| Formula | Space group | System | Theory | E_strain [meV atom⁻¹] | Average of the two in-plane principal stresses (tension taken as positive) [GPa] |
|---|---|---|---|---|---|
| HfThCl8 | I-4m2 | +0.5% biaxial strain in the (110) plane | PBEsol | 0.201 | 0.261 |
| Hg2Cd3Se5 | #160 | ε_biax = -0.5% in the (10-10) plane | PET-OMat-S (machine-learned potential) | 0.282 | -0.309 |